Calculated properties

LaAg5 (P6/mmm), Cu substitutional on Ag (Cu_Ag) (6-fold site), 1 in every 30 substituted; r²SCAN; electronic DOS in a window of about ±0.4 eV centered on the Fermi energy 0.591 states/eV per atom
Ge6Si3C (Cm), Bi substitutional on Ge (Bi_Ge) (site 3 of 6), 1 in every 18 substituted; MVS; electronic DOS in a window of about ±0.4 eV centered on the Fermi energy 0.164 states/eV per atom
ScPd5Te (P4/mmm), S substitutional on Te (S_Te), 1 in every 4 substituted; r²SCAN; electronic DOS in a window of about ±0.4 eV centered on the Fermi energy 0.357 states/eV per atom
Ti2TaSn (P4/mmm), neutral Ta-on-Ti antisite, 32-atom cell; GGA-PBEsol; electronic DOS in a window of about ±0.4 eV centered on the Fermi energy 0.793 states/eV per atom
Hf4Ti2Al3C3 (C2/c), neutral Al antisite on the Ti site (Al_Ti), 24-atom host supercell; TPSS; electronic DOS in a window of about ±0.4 eV centered on the Fermi energy 0.396 states/eV per atom
BaAgO2 (P4/mmm), Ca substituting for Ba, 12.5% Ca; GGA-PBEsol; electronic DOS in a window of about ±0.4 eV centered on the Fermi energy 0.205 states/eV per atom
ScPt4Al3 (R-3m), neutral Sc monovacancy (V_Sc), 32-atom host supercell; N12; electronic DOS in a window of about ±0.4 eV centered on the Fermi energy 0.369 states/eV per atom
Mg8Ni5PdCu2 (P2/m); HSE; electronic DOS in a window of about ±0.4 eV centered on the Fermi energy 0.373 states/eV per atom
Ba2Pd6AuB (R-3m), neutral B monovacancy (V_B), 40-atom host supercell; GGA-PBEsol; electronic DOS in a window of about ±0.4 eV centered on the Fermi energy 0.424 states/eV per atom
face-centered cubic ruthenium, substitutional Pd atom (Pd_Ru), 1 in every 27 substituted; r²SCAN; electronic DOS in a window of about ±0.4 eV centered on the Fermi energy 1.006 states/eV per atom
MAX-phase Ti2GaN, Ag substitutional on Ti (Ag_Ti), 1 in every 16 substituted; LDA; electronic DOS in a window of about ±0.4 eV centered on the Fermi energy 0.421 states/eV per atom
Pd4Cu3Ga (I4/mmm), neutral Pd-on-Ga antisite, 32-atom cell; mTASK; electronic DOS in a window of about ±0.4 eV centered on the Fermi energy 0.311 states/eV per atom
ZrTiSe2Te2 (P3m1), neutral Te antisite on the Se site (Te_Se) (next to 3 Zr), 24-atom host supercell; TASK; electronic DOS in a window of about ±0.4 eV centered on the Fermi energy 0.286 states/eV per atom
Y3ZnGa3Ge2 (P31m); r²SCAN; electronic DOS in a window of about ±0.4 eV centered on the Fermi energy 0.345 states/eV per atom
Hf3NbAl2C2 (P3m1), neutral C interstitial (C_i), 32-atom host supercell; MS2; electronic DOS in a window of about ±0.4 eV centered on the Fermi energy 0.356 states/eV per atom
WMo14Al (P4/mmm); OFR2; electronic DOS in a window of about ±0.4 eV centered on the Fermi energy 0.583 states/eV per atom
Mn2Au3Al (P4mm), Pt substitutional on Au (Pt_Au) (next to 4 Al, 1 Au and 5 Mn), 1 in every 12 substituted; r²SCAN; electronic DOS in a window of about ±0.4 eV centered on the Fermi energy 0.286 states/eV per atom; DOS spin polarization near E_F -2.99 %; net spin magnetisation per cell 34.48 μ_B; maximum local spin moment 4.266 μ_B
ScIr2In (P4/mmm); AM05; electronic DOS in a window of about ±0.4 eV centered on the Fermi energy 0.229 states/eV per atom
BaSr3Mg4Ag4 (Amm2); LDA; electronic DOS in a window of about ±0.4 eV centered on the Fermi energy 0.620 states/eV per atom
Co3NiPt4Se16 (P1); SOGGA; electronic DOS in a window of about ±0.4 eV centered on the Fermi energy 0.375 states/eV per atom
TiMoSe3Te (P3m1), P substitutional on Se (P_Se) (site 2 of 3), 1 in every 12 substituted; optB88-vdW; electronic DOS in a window of about ±0.4 eV centered on the Fermi energy 0.457 states/eV per atom
Mg2Rh2Zn (P4/mbm), neutral Zn monovacancy (V_Zn), 40-atom host supercell; GGA-PBEsol; electronic DOS in a window of about ±0.4 eV centered on the Fermi energy 0.601 states/eV per atom
BaZnGa (P63/mmc), Sr substituting for Ba, 1 in 8; r²SCAN+D4; electronic DOS in a window of about ±0.4 eV centered on the Fermi energy 0.775 states/eV per atom
Ca2Pd3Zn (R-3m), Y substitutional on Ca (Y_Ca), 1 in every 8 substituted; GGA-PBEsol; electronic DOS in a window of about ±0.4 eV centered on the Fermi energy 0.371 states/eV per atom